According to r2SCAN+rVV10, the polar Pca2₁ phase of ZrO$_{2}$ with 6.25 cat.% Sc and compensating vacancies on 1.56% of O sites (fully relaxed, one Zr$_{30}$Sc$_{2}$O$_{63}$ SQS, uniform shift-across (SA) switching path through Pbcm, O passing through the cation planes) has a mean anion travel with respect to the cation sublattice of 0.710 Å and an effective charge of an anion over its travel of -2.01 e.